Simulation summary

With PET-OMAD-S (machine-learned potential), we obtain for rhombohedral Ag₂AuIrLu₄ (R-3m) a frequency of the lowest Γ-point optical mode (negative values denote imaginary frequencies) of 50.03 cm^-1. With MACE-MPA-0 (machine-learned potential), we obtain for Cu4ICl3 (P-43m) (-3% biaxial strain in the (111) plane, other dimensions held) a frequency of the lowest Γ-point optical mode (negative values denote imaginary frequencies) of 32.96 cm^-1. Calculations on cubic NbW₃ (Pm-3m) with PET-OMAD-S (machine-learned potential) yield a frequency of the lowest Γ-point optical mode (negative values denote imaginary frequencies) of 80.55 cm^-1. With r2SCAN meta-GGA, we obtain for hcp palladium (P6₃/mmc) (biaxially strained by -1% in the (10-10) plane) a frequency of the lowest Γ-point optical mode (negative values denote imaginary frequencies) of 57.86 cm^-1. Calculations on tetragonal ZnCaO₂ (P-4m2) with SevenNet-l3i5 (machine-learned potential) yield a frequency of the lowest Γ-point optical mode (negative values denote imaginary frequencies) of 92.15 cm^-1. Calculations on monoclinic ordered Mg₀.₅Zn₀.₅Br₂ (P2/m) with PBE+D3(BJ) yield a frequency of the lowest Γ-point optical mode (negative values denote imaginary frequencies) of 69.16 cm^-1, an orientationally averaged electronic relative permittivity εr,∞ of 3.893 and a n∞ (orientational average) of 1.973. With GGA-PBE, we obtain for NbP (I41md) (-4.5% biaxial strain in the (100) plane, other dimensions held) a frequency of the lowest Γ-point optical mode (negative values denote imaginary frequencies) of 199.2 cm^-1. Calculations on cubic TiPtLa₂S₆ (Fm-3m) with MACE-MPA-0 (machine-learned potential) yield a frequency of the lowest Γ-point optical mode (negative values denote imaginary frequencies) of -165.5 cm^-1. Calculations on tetragonal Al₂NiRh (P4/mmm) (at 1.5 GPa) with MACE-MPA-0 (machine-learned potential) yield a frequency of the lowest Γ-point optical mode (negative values denote imaginary frequencies) of 133.7 cm^-1. Calculations on orthorhombic silicon(IV) selenide (biaxially strained by -1.5% in the (100) plane) with rev-vdW-DF2 yield a frequency of the lowest Γ-point optical mode (negative values denote imaginary frequencies) of 54.14 cm^-1. With GGA-PBEsol, we obtain for cubic perovskite caesium cadmium fluoride (Pm-3m) a frequency of the lowest Γ-point optical mode (negative values denote imaginary frequencies) of 77.25 cm^-1 and an orientationally averaged electronic relative permittivity εr,∞ of 2.684. With SevenNet-0 (machine-learned potential), we obtain for tetragonal ordered KI₀.₅Br₀.₅ (P4/mmm) a frequency of the lowest Γ-point optical mode (negative values denote imaginary frequencies) of 30.66 cm^-1. With GGA-PBE, we obtain for TiSi2C3 (I-4m2) (+2% biaxial strain in the (001) plane) a frequency of the lowest Γ-point optical mode (negative values denote imaginary frequencies) of 221.2 cm^-1. With DFT-LDA, we obtain for orthorhombic ordered AuCl₀.₅I₀.₅ (Amm2) a frequency of the lowest Γ-point optical mode (negative values denote imaginary frequencies) of 14.63 cm^-1. Calculations on rhombohedral CuBa₂B₆O₁₂ (R-3) with PET-OMat-S (machine-learned potential) yield a frequency of the lowest Γ-point optical mode (negative values denote imaginary frequencies) of -124.8 cm^-1. Calculations on tetragonal PdAg₂Br₄ (P4/mmm) (same cell size and shape as K₂PdBr₄) with GGA-PBEsol yield a frequency of the lowest Γ-point optical mode (negative values denote imaginary frequencies) of -86.76 cm^-1.